Computed values

Compound; System; Method; Remark; ⁷¹Ga quadrupolar coupling constant C_Q [MHz]
amorphous InGaZnO4 (cooled at 3 K/ps); "Ga atom (bonded to 4 O; 3.88 Å from the defect) at an O vacancy holding one H (charge +1; as H on metal; the missing O was bonded to 1 In, 1 Ga and 1 Zn; nearest metals In at 1.7 Å, Ga at 2.1 Å, Zn at 2.2 Å, Zn at 2.8 Å and Ga at 3.0 Å)"; LAK on r2SCAN geometries; "such values missed their lab check; a learned potential made the glass"; -18.3